Computed values

- CaFS2Sb (P4/nmm): r2SCAN+rVV10 average Ca Bader charge 1.63 e, average Sb Bader charge 1.26 e, average S Bader charge -1.02 e, average F Bader charge -0.85 e
- Bi13O20 (I23): r2SCAN average Bi Bader charge 1.89 e, average O Bader charge -1.23 e
- NiSbZr (Pnma): r2SCAN average Zr Bader charge 1.42 e, average Ni Bader charge -0.59 e, average Sb Bader charge -0.83 e
- Nb2Ta5Ti5 (P-1): r2SCAN average Ti Bader charge 0.83 e, average Ta Bader charge -0.69 e, average Nb Bader charge -0.36 e
- CuNi4Ta (F-43m): r2SCAN average Ta Bader charge 1.44 e, average Ni Bader charge -0.35 e, average Cu Bader charge -0.03 e
- Al2B28Cd (P1): r2SCAN average Cd Bader charge 1.07 e, average Al Bader charge 2.41 e, average B Bader charge -0.21 e
- NdCoH6 (R-3m): r2SCAN average Nd Bader charge 2.05 e, average Co Bader charge 0.33 e, average H Bader charge -0.40 e
- AlPt4Sc2Sn (Amm2): r2SCAN average Sc Bader charge 1.70 e, average Pt Bader charge -1.48 e, average Al Bader charge 1.91 e, average Sn Bader charge 0.59 e
- O4Rb3Tl2 (C2/c): r2SCAN average Rb Bader charge 0.82 e, average Tl Bader charge 1.13 e, average O Bader charge -1.18 e
- Al4Ta5 (P63/mcm): r2SCAN average Ta Bader charge -0.04 e, average Al Bader charge 0.05 e
- InNiZn2 (Cmcm): r2SCAN average Ni Bader charge -0.57 e, average Zn Bader charge 0.11 e, average In Bader charge 0.35 e
- F6FeGeNa2 (P1): r2SCAN+U average Na Bader charge 0.90 e, average Fe Bader charge 1.59 e, average Ge Bader charge 1.55 e, average F Bader charge -0.82 e
- W2MoSe2S4 (P3m1): r2SCAN+rVV10 average W Bader charge 1.47 e, average Mo Bader charge 1.02 e, average Se Bader charge -0.51 e, average S Bader charge -0.74 e
- At3Hg (C2): r2SCAN+rVV10 average Hg Bader charge 0.29 e, average At Bader charge -0.10 e
- BaCaF7W (P21/c): r2SCAN+U average Ba Bader charge 1.76 e, average Ca Bader charge 1.69 e, average W Bader charge 2.19 e, average F Bader charge -0.81 e
- InMnNi4 (F-43m): r2SCAN average Mn Bader charge 0.77 e, average Ni Bader charge -0.32 e, average In Bader charge 0.51 e